TiIrO4 [Cmmm, #65], point defect Ga_Ir, substitution level 1/4; DFT (PBE); DOS within ~0.4 eV of EF 0.348 states/eV per atom
BaRu2P2(1 0 1) surface [I4/mmm, #139], 3.8 Å thick; MACE-MPA-0 (machine-learned potential); γ_surf 1.2 J m-2
ZrGeO4 (zirconium germanate), (001) surface slab, slab thickness of about 10 Å; r2SCAN meta-GGA; electron affinity (EA) 3.4 eV
NiSi (nickel monosilicide) [Pmmn, #59], (0 1 0) surface plane, 16.3 Å thick; DFT (PBEsol); γ_surf 1.9 J m-2
FeI2 (iron(II) iodide) [P-3m1, #164], 2D form, thickness 1 layer; r2SCAN+rVV10; DOS within ~0.2 eV of EF 0.888 states/eV per atom; electron spin polarization in an energy window around EF -100 %; highest spin moment of any atom 3.506 Bohr magnetons
orthorhombic indium monosulfide(0 0 1) surface [Pnnm, #58], 3.9 Å thick; r2SCAN+D4 (remark: doubtful: it includes the strain energy of another functional's geometry); γ_surf 0.3 J m-2
In4AlAs2P2Sb [C2]; PBEsol+D3; calculated VBM–CBM gap 0.5 eV
6R-tantalum diselenide, 2D form, thickness 1 layer; PBE+D3(BJ); DOS within ~0.2 eV of EF 0.609 states/eV per atom
YSc2AlN4 [R3m, #160]; DFT (PBE) (remark: doubtful: it includes the strain energy of another functional's geometry); formation energy -1.6 eV atom⁻¹
Ni8GeSi7 [Cm]; rev-vdW-DF2; DOS within ~0.4 eV of EF 0.290 states/eV per atom
trigonal BiNaSeTe [P3m1, No. 156], cobalt atom occupying a sodium lattice site (5-fold site), 1-in-8 replacement; HSE06 hybrid DFT (remark: doubtful: the step to a band edge, which was taken from another method's bands, may not hold here); calculated widest gap in the density of states around EF 1.399 eV; calculated HOMO-LUMO energy gap ΔEHL 0.366 eV
ordered Sb2Se1.5Te1.5(0 1 0) surface [C2/m, #12], 4.1 Å thick; DFT (PBE); ionization potential 5.0 eV
wurtzite magnesium telluride(11-20) surface, 20.5 Å thick; r2SCAN meta-GGA (remark: doubtful: it includes the strain energy of another functional's geometry); γ_surf 0.4 J m-2
MoP2 (molybdenum diphosphide) [C2/m, #12], (1 0 0) surface plane, 3.7 Å thick; SevenNet-l3i5 (machine-learned potential); γ_surf 1.1 J m-2
ordered InTe0.5Se0.5 [R3m, #160], 2D form, 2-layer slab; HSE06 hybrid DFT; calculated VBM–CBM gap 1.4 eV
ordered In0.5Ga0.5Se [R3m, #160]; PBE+D3(BJ); lattice constant a 3.897 Å; unit cell dimension c 24.32 Å